Computed values

Task: estimate the DFT-r2SCAN result for the Al$_{3}$CuNi$_{3}$(11$\bar{2}$0) surface [R3m] (4.0-Å-thick slab).
Answer: calculated band gap 0.0 eV